crystal & space group & system & method & result \\
\hline
Ta$_{3}$Pt$_{4}$C & P4/nmm, No. 129 & - & DFT (r2SCAN) & theoretical bandgap energy 0.00 eV \\
Co$_{4}$(CN$_{2}$)N$_{3}$ & P-4m2, No. 115 & (101) slab & DFT (r2SCAN) & surface energy per unit area 1.11 J m-2 \\
KAu$_{3}$GeS$_{4}$ & C2/c, No. 15 & - & DFT (r2SCAN) & net magnetization 0.00 μB per atom \\
LaSc2NbS6 & Cm & - & r2SCAN+rVV10 & D$_{calc}$ 3.69 g/cc; energy relative to the most stable decomposition products 80 meV/atom; cohesive energy (E$_{coh}$) 5.83 eV per atom \\